Computed values

r²SCAN run on orthorhombic PdLa2Ge3 [Pmm2] finished: mean interband ε2 from 800 to 2500 nm = 29
r²SCAN run on hexagonal GaInTi4N2 [P-6m2] finished: mean interband ε2 from 800 to 2500 nm = 29
r²SCAN run on MgHf2Au6 [C2/m] finished: mean interband ε2 from 800 to 2500 nm = 26
r2SCAN+rVV10 run on InIr2Te3 [P-3m1] finished: mean interband ε2 from 800 to 2500 nm = 32
r²SCAN run on tetragonal PdNi8 [I4/mmm] finished: mean interband ε2 from 800 to 2500 nm = 34
r²SCAN run on tetragonal ZnRu5Zr2B2 [P4/mbm] finished: mean interband ε2 from 800 to 2500 nm = 34
r²SCAN run on HfTiC [Pmmn] finished: mean interband ε2 from 800 to 2500 nm = 27
r²SCAN run on orthorhombic AlZn2Ti2 [Cmmm] finished: mean interband ε2 from 800 to 2500 nm = 37
r²SCAN run on TaNb4Cu4Si4 [I4/m] finished: mean interband ε2 from 800 to 2500 nm = 38
r²SCAN run on tetragonal PbPd5Si [P4/mmm] finished: mean interband ε2 from 800 to 2500 nm = 54
r²SCAN run on Sr2InGa7 [P-4m2] finished: mean interband ε2 from 800 to 2500 nm = 26
r²SCAN run on hexagonal RhLa2Sr [P6_3/mmc] finished: mean interband ε2 from 800 to 2500 nm = 30